First-principles data

compound & system & method & remark & SAM formation energy per molecule vs the unfunctionalized surface and gas-phase precursor (negative if exothermic) [eV] \\
\hline
bare AlN(10-10) & ordered monolayer of the carboxylic acid C7H5F9O2 (R-COOH → RCOO* + H*, R = 1H,1H,2H,2H-perfluorohexyl, H* on a surface anion), 2.16 molecules per nm², 1 per cell & optB88-vdW on rev-vdW-DF2 geometries & not checked against measurements & -5.52 \\